ordered GaTe<sub>0.25</sub>Se<sub>0.75</sub> [P3m1, no. 156], +1% (0001) biaxial strain, out-of-plane dimension fixed
functional: LDA+SOC
remark: doubtful: the gap is so narrow that the bands may be crossed or inverted
calculated E<sub>g</sub> (direct): 0.088 eV

palladium dibromide (PdBr<sub>2</sub>) [R-3m, no. 166]
functional: rev-vdW-DF2
density of electronic states g(E) within roughly 0.2 eV on either side of the Fermi level: 1.638 states/eV per atom
mean Fermi velocity ⟨v<sub>F</sub>⟩: 2.326 10⁵ m/s

ordered ThPSe<sub>0.5</sub>S<sub>0.5</sub> [P2<sub>1</sub>/m, no. 11], at p = 1 GPa
functional: r2SCAN
a-axis length: 8.099 Å
lattice parameter b: 4.019 Å
lattice parameter c: 8.249 Å
mass density: 7.879 g/cm^3
avg. NN distance r<sub>NN</sub>: 2.852 Å
shortest center-to-vertex distance in the P coordination polyhedron: 2.615 Å

rock-salt MgS [Fm-3m]
functional: LDA
VRH Poisson's ratio: 0.189
polycrystalline P-wave velocity: 7.789 km s⁻¹
v<sub>t</sub> (polycrystal): 4.825 km s⁻¹
Debye temperature from elastic wave velocities: 613.0 K